We ran r2SCAN + spin-orbit coupling on electrons in Ba2Zn3As2O2 (space group I4/mmm) (remark: The undoped crystal's own electrons and holes change the coefficient by 10 μV/K or more up to 10¹⁸ per cm³ at 600 K and up to 10¹⁹ at 900 K, and the second set's often at heavier doping and lower temperature too. Those values hang on the gap, and on giving electrons and holes the same relaxation time. r2SCAN usually makes a gap too narrow. HSE06 gives these bands a gap of 0.96 eV) and found that its 600 K Seebeck coefficient when doped to 1e+18 carriers per cubic centimeter is -459 μV K⁻¹, its 600 K Seebeck coefficient when doped to 1e+19 carriers per cubic centimeter is -277 μV K⁻¹ and its 600 K Seebeck coefficient when doped to 1e+20 carriers per cubic centimeter is -107 μV K⁻¹. When n-type conduction in orthorhombic antiperovskite Ba₃SiO is calculated with HSE06 + spin-orbit coupling, the 600 K Seebeck coefficient when doped to 1e+18 carriers per cubic centimeter is -469 μV K⁻¹, the 600 K Seebeck coefficient when doped to 1e+19 carriers per cubic centimeter is -305 μV K⁻¹, the 600 K Seebeck coefficient when doped to 1e+20 carriers per cubic centimeter is -151 μV K⁻¹ and the 600 K Seebeck coefficient when doped to 1e+21 carriers per cubic centimeter is -60 μV K⁻¹. When p-type carriers in shirokshinite (KNaMg₂Si₄O₁₀F₂) is calculated with HSE06 + spin-orbit coupling (remark: The holes are so heavy that they may hop rather than move in bands, which the calculation assumes), the 600 K Seebeck coefficient when doped to 1e+18 carriers per cubic centimeter is 797 μV K⁻¹, the 600 K Seebeck coefficient when doped to 1e+19 carriers per cubic centimeter is 598 μV K⁻¹, the 600 K Seebeck coefficient when doped to 1e+20 carriers per cubic centimeter is 400 μV K⁻¹ and the 600 K Seebeck coefficient when doped to 1e+21 carriers per cubic centimeter is 203 μV K⁻¹. When p-type carriers in Nb₂FePtSn₂ (space group I4̄2d) is calculated with r2SCAN + spin-orbit coupling (remark: The undoped crystal's own electrons and holes change the coefficient by 10 μV/K or more up to 10¹⁸ per cm³ at 600 K and up to 10¹⁹ at 900 K, and the second set's often at heavier doping and lower temperature too. Those values, of which some even have their sign reversed, hang on the gap, and on giving electrons and holes the same relaxation time. HSE06 gives these bands a gap of 1.08 eV), the 600 K Seebeck coefficient when doped to 1e+18 carriers per cubic centimeter is 473 μV K⁻¹, the 600 K Seebeck coefficient when doped to 1e+19 carriers per cubic centimeter is 550 μV K⁻¹, the 600 K Seebeck coefficient when doped to 1e+20 carriers per cubic centimeter is 357 μV K⁻¹ and the 600 K Seebeck coefficient when doped to 1e+21 carriers per cubic centimeter is 173 μV K⁻¹. When n-type conduction in B20 PtAl is calculated with r2SCAN + spin-orbit coupling (remark: The undoped crystal's own electrons and holes change the coefficient by 10 μV/K or more up to 10²¹ per cm³ at 300 K, up to 10²¹ at 600 K and up to 10²¹ at 900 K, and the second set's often at heavier doping and lower temperature too. Those values, of which some even have their sign reversed, hang on the overlap, and on giving electrons and holes the same relaxation time. HSE06 gives these bands no gap), the 600 K Seebeck coefficient when doped to 1e+18 carriers per cubic centimeter is 34 μV K⁻¹, the 600 K Seebeck coefficient when doped to 1e+19 carriers per cubic centimeter is 33 μV K⁻¹, the 600 K Seebeck coefficient when doped to 1e+20 carriers per cubic centimeter is 32 μV K⁻¹ and the 600 K Seebeck coefficient when doped to 1e+21 carriers per cubic centimeter is 6 μV K⁻¹. When electrons in tetragonal WO3 (space group P4/ncc) is calculated with HSE06 + spin-orbit coupling, the 600 K Seebeck coefficient when doped to 1e+18 carriers per cubic centimeter is -579 μV K⁻¹, the 600 K Seebeck coefficient when doped to 1e+19 carriers per cubic centimeter is -380 μV K⁻¹, the 600 K Seebeck coefficient when doped to 1e+20 carriers per cubic centimeter is -184 μV K⁻¹ and the 600 K Seebeck coefficient when doped to 1e+21 carriers per cubic centimeter is -33 μV K⁻¹. When p-type carriers in CaCd₂P₂ (space group P3̄m1) is calculated with r2SCAN + spin-orbit coupling, the 600 K Seebeck coefficient when doped to 1e+18 carriers per cubic centimeter is 611 μV K⁻¹, the 600 K Seebeck coefficient when doped to 1e+19 carriers per cubic centimeter is 414 μV K⁻¹, the 600 K Seebeck coefficient when doped to 1e+20 carriers per cubic centimeter is 225 μV K⁻¹ and the 600 K Seebeck coefficient when doped to 1e+21 carriers per cubic centimeter is 72 μV K⁻¹. We ran HSE06 + spin-orbit coupling on p-type carriers in ThAgPO (space group P4/nmm) and found that its 600 K Seebeck coefficient when doped to 1e+18 carriers per cubic centimeter is 215 μV K⁻¹, its 600 K Seebeck coefficient when doped to 1e+19 carriers per cubic centimeter is 236 μV K⁻¹ and its 600 K Seebeck coefficient when doped to 1e+20 carriers per cubic centimeter is 107 μV K⁻¹. We ran r2SCAN + spin-orbit coupling on p-type carriers in KCuO (space group I4/mmm) (remark: The undoped crystal's own electrons and holes change the coefficient by 10 μV/K or more up to 10¹⁸ per cm³ at 900 K, and the second set's often at heavier doping and lower temperature too. Those values hang on the gap, and on giving electrons and holes the same relaxation time. r2SCAN usually makes a gap too narrow; The holes are so heavy that they may hop rather than move in bands, which the calculation assumes) and found that its 600 K Seebeck coefficient when doped to 1e+18 carriers per cubic centimeter is 761 μV K⁻¹, its 600 K Seebeck coefficient when doped to 1e+19 carriers per cubic centimeter is 563 μV K⁻¹, its 600 K Seebeck coefficient when doped to 1e+20 carriers per cubic centimeter is 364 μV K⁻¹ and its 600 K Seebeck coefficient when doped to 1e+21 carriers per cubic centimeter is 161 μV K⁻¹. When p-type carriers in lithium niobate-type magnesium titanate is calculated with r2SCAN + spin-orbit coupling, the 600 K Seebeck coefficient when doped to 1e+18 carriers per cubic centimeter is 809 μV K⁻¹, the 600 K Seebeck coefficient when doped to 1e+19 carriers per cubic centimeter is 611 μV K⁻¹, the 600 K Seebeck coefficient when doped to 1e+20 carriers per cubic centimeter is 414 μV K⁻¹ and the 600 K Seebeck coefficient when doped to 1e+21 carriers per cubic centimeter is 227 μV K⁻¹. When p-type carriers in potassium tetraperoxotantalate (K₃Ta(O₂)₄) (space group I4̄2m) is calculated with HSE06 + spin-orbit coupling (remark: The holes are so heavy that they may hop rather than move in bands, which the calculation assumes), the 600 K Seebeck coefficient when doped to 1e+18 carriers per cubic centimeter is 797 μV K⁻¹, the 600 K Seebeck coefficient when doped to 1e+19 carriers per cubic centimeter is 598 μV K⁻¹, the 600 K Seebeck coefficient when doped to 1e+20 carriers per cubic centimeter is 400 μV K⁻¹ and the 600 K Seebeck coefficient when doped to 1e+21 carriers per cubic centimeter is 202 μV K⁻¹. We ran r2SCAN + spin-orbit coupling on p-type carriers in Sr₄SbNTe (space group Cmcm) (remark: The undoped crystal's own electrons and holes change the coefficient by 10 μV/K or more up to 10¹⁹ per cm³ at 900 K, and the second set's often at heavier doping and lower temperature too. Those values hang on the gap, and on giving electrons and holes the same relaxation time. r2SCAN usually makes a gap too narrow. HSE06 gives these bands a gap of 1.09 eV) and found that its 600 K Seebeck coefficient when doped to 1e+18 carriers per cubic centimeter is 581 μV K⁻¹, its 600 K Seebeck coefficient when doped to 1e+19 carriers per cubic centimeter is 389 μV K⁻¹, its 600 K Seebeck coefficient when doped to 1e+20 carriers per cubic centimeter is 208 μV K⁻¹ and its 600 K Seebeck coefficient when doped to 1e+21 carriers per cubic centimeter is 76 μV K⁻¹. When p-type carriers in ZnGa₂Te₃S (space group P1) is calculated with HSE06 + spin-orbit coupling, the 600 K Seebeck coefficient when doped to 1e+18 carriers per cubic centimeter is 551 μV K⁻¹, the 600 K Seebeck coefficient when doped to 1e+19 carriers per cubic centimeter is 357 μV K⁻¹, the 600 K Seebeck coefficient when doped to 1e+20 carriers per cubic centimeter is 193 μV K⁻¹ and the 600 K Seebeck coefficient when doped to 1e+21 carriers per cubic centimeter is 95 μV K⁻¹. We ran r2SCAN + spin-orbit coupling on p-type carriers in Sr₂PtO₃ (space group Immm) (remark: The undoped crystal's own electrons and holes change the coefficient by 10 μV/K or more up to 10¹⁹ per cm³ at 600 K and up to 10²⁰ at 900 K, and the second set's often at heavier doping and lower temperature too. Those values, of which some even have their sign reversed, hang on the gap, and on giving electrons and holes the same relaxation time. r2SCAN usually makes a gap too narrow. HSE06 gives these bands a gap of 1.98 eV) and found that its 600 K Seebeck coefficient when doped to 1e+18 carriers per cubic centimeter is -132 μV K⁻¹, its 600 K Seebeck coefficient when doped to 1e+19 carriers per cubic centimeter is 512 μV K⁻¹, its 600 K Seebeck coefficient when doped to 1e+20 carriers per cubic centimeter is 377 μV K⁻¹ and its 600 K Seebeck coefficient when doped to 1e+21 carriers per cubic centimeter is 175 μV K⁻¹. We ran HSE06 + spin-orbit coupling on electrons in Cu2WO4 (space group P-1) (remark: The electrons are so heavy that they may hop rather than move in bands, which the calculation assumes) and found that its 600 K Seebeck coefficient when doped to 1e+18 carriers per cubic centimeter is -763 μV K⁻¹, its 600 K Seebeck coefficient when doped to 1e+19 carriers per cubic centimeter is -565 μV K⁻¹, its 600 K Seebeck coefficient when doped to 1e+20 carriers per cubic centimeter is -367 μV K⁻¹ and its 600 K Seebeck coefficient when doped to 1e+21 carriers per cubic centimeter is -170 μV K⁻¹. We ran r2SCAN + spin-orbit coupling on p-type carriers in SrCa₃Ge₂ (space group Pmc2₁) (remark: The undoped crystal's own electrons and holes change the coefficient by 10 μV/K or more up to 10¹⁸ per cm³ at 600 K and up to 10¹⁹ at 900 K, and the second set's often at heavier doping and lower temperature too. Those values, of which some even have their sign reversed, hang on the gap, and on giving electrons and holes the same relaxation time. r2SCAN usually makes a gap too narrow. HSE06 gives these bands a gap of 0.81 eV) and found that its 600 K Seebeck coefficient when doped to 1e+18 carriers per cubic centimeter is 596 μV K⁻¹, its 600 K Seebeck coefficient when doped to 1e+19 carriers per cubic centimeter is 417 μV K⁻¹, its 600 K Seebeck coefficient when doped to 1e+20 carriers per cubic centimeter is 230 μV K⁻¹ and its 600 K Seebeck coefficient when doped to 1e+21 carriers per cubic centimeter is 91 μV K⁻¹. When n-type conduction in SrIn₂ (space group P6₃/mmc) is calculated with r2SCAN + spin-orbit coupling (remark: The undoped crystal's own electrons and holes change the coefficient by 10 μV/K or more up to 10²⁰ per cm³ at 300 K, up to 10²¹ at 600 K and up to 10²¹ at 900 K, and the second set's often at heavier doping and lower temperature too. Those values hang on the overlap, and on giving electrons and holes the same relaxation time. r2SCAN can close a real gap. HSE06 gives these bands no gap), the 600 K Seebeck coefficient when doped to 1e+18 carriers per cubic centimeter is -45 μV K⁻¹, the 600 K Seebeck coefficient when doped to 1e+19 carriers per cubic centimeter is -45 μV K⁻¹, the 600 K Seebeck coefficient when doped to 1e+20 carriers per cubic centimeter is -52 μV K⁻¹ and the 600 K Seebeck coefficient when doped to 1e+21 carriers per cubic centimeter is -60 μV K⁻¹. When n-type conduction in Ag₂ZnGeTe₄ (space group I4̄) is calculated with HSE06 + spin-orbit coupling, the 600 K Seebeck coefficient when doped to 1e+18 carriers per cubic centimeter is -491 μV K⁻¹, the 600 K Seebeck coefficient when doped to 1e+19 carriers per cubic centimeter is -302 μV K⁻¹, the 600 K Seebeck coefficient when doped to 1e+20 carriers per cubic centimeter is -142 μV K⁻¹ and the 600 K Seebeck coefficient when doped to 1e+21 carriers per cubic centimeter is -54 μV K⁻¹. When electrons in LaTaO4 (space group Pbca) is calculated with HSE06 + spin-orbit coupling, the 600 K Seebeck coefficient when doped to 1e+18 carriers per cubic centimeter is -604 μV K⁻¹, the 600 K Seebeck coefficient when doped to 1e+19 carriers per cubic centimeter is -406 μV K⁻¹, the 600 K Seebeck coefficient when doped to 1e+20 carriers per cubic centimeter is -208 μV K⁻¹ and the 600 K Seebeck coefficient when doped to 1e+21 carriers per cubic centimeter is -42 μV K⁻¹. When holes in BaSrZn2F8 (space group I-4) is calculated with r2SCAN + spin-orbit coupling (remark: The holes are so heavy that they may hop rather than move in bands, which the calculation assumes), the 600 K Seebeck coefficient when doped to 1e+18 carriers per cubic centimeter is 750 μV K⁻¹, the 600 K Seebeck coefficient when doped to 1e+19 carriers per cubic centimeter is 552 μV K⁻¹, the 600 K Seebeck coefficient when doped to 1e+20 carriers per cubic centimeter is 354 μV K⁻¹ and the 600 K Seebeck coefficient when doped to 1e+21 carriers per cubic centimeter is 157 μV K⁻¹. We ran r2SCAN + spin-orbit coupling on n-type conduction in Ba₂SnSe₂S₂ (space group P2₁/m) and found that its 600 K Seebeck coefficient when doped to 1e+18 carriers per cubic centimeter is -539 μV K⁻¹, its 600 K Seebeck coefficient when doped to 1e+19 carriers per cubic centimeter is -345 μV K⁻¹, its 600 K Seebeck coefficient when doped to 1e+20 carriers per cubic centimeter is -181 μV K⁻¹ and its 600 K Seebeck coefficient when doped to 1e+21 carriers per cubic centimeter is -78 μV K⁻¹. We ran HSE06 + spin-orbit coupling on holes in BiPd2O4 (space group P-1) and found that its 600 K Seebeck coefficient when doped to 1e+18 carriers per cubic centimeter is 225 μV K⁻¹, its 600 K Seebeck coefficient when doped to 1e+19 carriers per cubic centimeter is 462 μV K⁻¹, its 600 K Seebeck coefficient when doped to 1e+20 carriers per cubic centimeter is 332 μV K⁻¹ and its 600 K Seebeck coefficient when doped to 1e+21 carriers per cubic centimeter is 127 μV K⁻¹. We ran r2SCAN + spin-orbit coupling on p-type carriers in SnV₄O₁₂ (space group C2) (remark: The holes are so heavy that they may hop rather than move in bands, which the calculation assumes) and found that its 600 K Seebeck coefficient when doped to 1e+18 carriers per cubic centimeter is 789 μV K⁻¹, its 600 K Seebeck coefficient when doped to 1e+19 carriers per cubic centimeter is 590 μV K⁻¹, its 600 K Seebeck coefficient when doped to 1e+20 carriers per cubic centimeter is 392 μV K⁻¹ and its 600 K Seebeck coefficient when doped to 1e+21 carriers per cubic centimeter is 194 μV K⁻¹. When p-type carriers in rhombohedral beta-copper(I) thiocyanate is calculated with HSE06 + spin-orbit coupling, the 600 K Seebeck coefficient when doped to 1e+18 carriers per cubic centimeter is 633 μV K⁻¹, the 600 K Seebeck coefficient when doped to 1e+19 carriers per cubic centimeter is 435 μV K⁻¹, the 600 K Seebeck coefficient when doped to 1e+20 carriers per cubic centimeter is 242 μV K⁻¹ and the 600 K Seebeck coefficient when doped to 1e+21 carriers per cubic centimeter is 85 μV K⁻¹.